| compound | symmetry | theory | highest zone-centre vibrational wavenumber from HSE06, excluding the LO shift [cm⁻¹] |
|---|---|---|---|
| Zr2HfN4 | Cmcm, orthorhombic | HSE06 | 720 |